[HSE06 on r²SCAN geometries] amorphous In-Zn oxide (In:Zn = 2:1), O atom (neighbours Zn at 1.86 Å (which has 4 O), Zn at 1.90 Å (4 O), In at 2.09 Å (6 O); 2.34 Å from the defect) at interstitial H (charge -1; as H on metal; nearest metals In at 1.9 Å, In at 2.0 Å, Zn at 2.5 Å, Zn at 2.8 Å and In at 3.0 Å) (remark: such values missed their lab check; a learned potential made the glass; usually not the lowest form at this charge): quadrupole coupling C_Q of ¹⁷O = 5.46 MHz, field-gradient asymmetry η = 0.55
[HSE06 on r²SCAN geometries] amorphous In-Zn mixed oxide with a molar In-to-Zn ratio of 5:1, O atom (bonded to 3 In and 1 Zn; 3.83 Å from the defect) at interstitial H (charge +1; as a hydroxyl; nearest metals In at 2.6 Å, In at 2.8 Å, In at 2.9 Å, In at 2.9 Å and In at 3.1 Å) (remark: such values missed their lab check; a learned potential made the glass): quadrupole coupling C_Q of ¹⁷O = -2.11 MHz
[HSE06 on r²SCAN geometries] amorphous In-Ga mixed oxide with a molar In-to-Ga ratio of 1:1, O atom (bonded to 2 In and 2 Ga; 3.23 Å from the defect) at interstitial H (charge -1; as H on metal; nearest metals Ga at 1.8 Å, In at 2.1 Å, In at 2.3 Å, In at 3.0 Å and Ga at 3.3 Å) (remark: such values missed their lab check; a learned potential made the glass; usually not the lowest form at this charge): quadrupole coupling C_Q of ¹⁷O = 2.50 MHz
[LAK on r²SCAN geometries] amorphous Ga-Zn oxide (Ga:Zn = 2:1), O atom (bonded to 2 Ga and 2 Zn; to 2 Ga and 1 Zn without the defect; 2.59 Å from the defect) at an O vacancy (charge 0; the missing O was bonded to 2 Ga and 1 Zn; nearest metals Ga at 1.4 Å, Ga at 1.6 Å, Zn at 2.4 Å, Ga at 3.1 Å and Ga at 3.3 Å) (remark: such values missed their lab check; a learned potential made the glass): quadrupole coupling C_Q of ¹⁷O = -3.87 MHz
[LAK on r²SCAN geometries] low-density non-crystalline InGaZnO4 (mass density 4.75 g/cm³), O atom (bonded to 2 In and 1 Ga; 3.44 Å from the defect) at an O vacancy (charge +2; the missing O was bonded to 2 Ga and 2 Zn; nearest metals Ga at 1.7 Å, Zn at 2.1 Å, Ga at 2.5 Å, Zn at 2.7 Å and Ga at 3.1 Å) (remark: such values missed their lab check; a learned potential made the glass; includes a lasting rearrangement of the glass): quadrupole coupling C_Q of ¹⁷O = -4.91 MHz
[r2SCAN] amorphous phase of In-Ga-Zn-O with 1:2:1 cation stoichiometry, O atom (bonded to 2 Ga and 1 Zn; 3.15 Å from the defect) at an O vacancy (charge 0; the missing O was bonded to 1 In, 1 Ga and 1 Zn; nearest metals Ga at 1.7 Å, Zn at 1.7 Å, In at 2.9 Å, Ga at 3.1 Å and Ga at 3.2 Å) (remark: such values missed their lab check; a learned potential made the glass; includes a lasting rearrangement of the glass): quadrupole coupling C_Q of ¹⁷O = 5.41 MHz, field-gradient asymmetry η = 0.10
[HSE06 on r²SCAN geometries] amorphous phase of In-Ga-Zn-O with 4:1:1 cation stoichiometry, O atom (bonded to 2 In and 1 Ga; to 3 In and 1 Ga without the defect; 3.33 Å from the defect) at an O vacancy with one H 4.1 Å away (charge -1; as H on metal; the missing O was bonded to 3 In and 1 Ga; the metals nearest to the vacant site are In at 1.6 Å, In at 1.7 Å, In at 2.5 Å, In at 3.3 Å and In at 3.4 Å) (remark: such values missed their lab check; a learned potential made the glass; it may ionize in a larger cell; metals trap two of the electrons, and in HSE06 such forms are almost never as stable as charge +1): quadrupole coupling C_Q of ¹⁷O = -2.99 MHz
[r2SCAN] amorphous Ga-Zn mixed oxide with a molar Ga-to-Zn ratio of 5:1, O atom (bonded to 3 Ga and 1 Zn at 1.89 to 2.27 Å), defect-free, melt-quenched sample 7 (remark: such values missed their lab check; a learned potential made the glass): quadrupole coupling C_Q of ¹⁷O = 4.26 MHz, field-gradient asymmetry η = 0.46
[HSE06 on r²SCAN geometries] amorphous phase of In-Ga-Zn-O with 1:1:4 cation stoichiometry, O atom (bonded to 1 Ga and 3 Zn at 1.93 to 2.07 Å), defect-free, melt-quenched sample 6 (remark: such values missed their lab check; a learned potential made the glass): quadrupole coupling C_Q of ¹⁷O = 1.77 MHz
[LAK on r²SCAN geometries] amorphous In-Ga mixed oxide with a molar In-to-Ga ratio of 1:2, O atom (bonded to 3 In; 2.98 Å from the defect) at interstitial H (charge -1; as a hydroxyl; nearest metals In at 2.5 Å, In at 2.5 Å, In at 2.5 Å, Ga at 2.9 Å and Ga at 3.1 Å) (remark: such values missed their lab check; a learned potential made the glass; metals trap two of the electrons, and in HSE06 such forms are almost never as stable as charge +1; includes a lasting rearrangement of the glass): quadrupole coupling C_Q of ¹⁷O = 4.60 MHz
[LAK on r²SCAN geometries] amorphous Ga-Zn mixed oxide with a molar Ga-to-Zn ratio of 1:1, O atom (bonded to 2 Ga and 1 Zn; 2.88 Å from the defect) at an O vacancy holding one H (charge +1; as H on metal; the missing O was bonded to 2 Ga and 1 Zn; nearest metals Zn at 1.9 Å, Ga at 2.0 Å, Ga at 3.1 Å, Zn at 3.3 Å and Zn at 3.5 Å) (remark: such values missed their lab check; a learned potential made the glass; the sign means little, as η is near 1): quadrupole coupling C_Q of ¹⁷O = -3.11 MHz
[r2SCAN] amorphous In-Ga-Zn oxide (In:Ga:Zn = 2:1:2), O atom (bonded to 2 In, 1 Ga and 1 Zn; 3.20 Å from the defect) at an O vacancy holding one H (charge -1; as H on metal; the missing O was bonded to 3 In and 1 Zn; nearest metals In at 1.8 Å, In at 2.2 Å, Zn at 2.2 Å, In at 2.3 Å and Zn at 3.7 Å) (remark: such values missed their lab check; a learned potential made the glass; it may ionize in a larger cell; metals trap two of the electrons, and in HSE06 such forms are almost never as stable as charge +1): quadrupole coupling C_Q of ¹⁷O = 3.56 MHz, field-gradient asymmetry η = 0.76